First-principles data

HISS predicts that an O monovacancy near the interface of ZnO(11-20) capped with amorphous Al2O3 (interface 1, depth 2.1 Å into a-Al2O3, 3 aluminum neighbors) (remark: one site in one model; shallow levels aren't counted; a lower structure may be missing) has a thermodynamically stable charge state for all Fermi levels in the ZnO gap of 2 e.